DFT results

Calculations on monoclinic IrNi3La4 (Pm) with r²SCAN yield an average distance from Ir to its 3 nearest neighbors of 2.432 Å and an average distance from Ni to its 3 nearest neighbors of 2.364 Å.